compound & space group & system & theory & remark & conduction-band effective mass [mₑ] & expt. \\
\hline
orthorhombic Hf3ZrO8 & Amm2 & under biaxial strain of +1.5% in the (001) plane, other dimensions fixed & PBE & - & 0.89 & - \\
orthorhombic MgZn6O7 & Imm2 & biaxial ε∥ = +1%, (001) plane & r2SCAN+D4 & - & 0.21 & - \\
monoclinic BaSrHfTiO6 & Cm & ε_[001] = +1%, uniaxial & PBE & - & 0.74 & - \\
tetragonal BaCaZr2O6 & P4/mmm & - & mBJ & - & 0.61 & - \\
monoclinic ZrCl4 & P2/c & +2.4% [001]/[010] shear strain & PBE+D3(BJ) & doubtful & 3.06 & - \\
CdCl2-type NiCl2 & R-3m & - & LDA & doubtful & 1.06 & - \\
cubic SbNa3 & - & - & SCAN & - & 0.10 & - \\
hexagonal InS & P6_3/mmc & - & PBE+D3(BJ) & - & 0.14 & InS (orthorhombic, Pnnm): electron mass = 0.4 m_e \\
Hf2SSe3 & - & two-dimensional crystal & PBEsol & - & 0.31 & - \\
monoclinic In8TeSSe6 & Cm & - & r2SCAN & - & 0.12 & - \\
trigonal AlBN2 & P3m1 & - & PBEsol & - & 0.49 & - \\
cubic SrSnO3 & Pm-3m & - & WC & - & 0.16 & - \\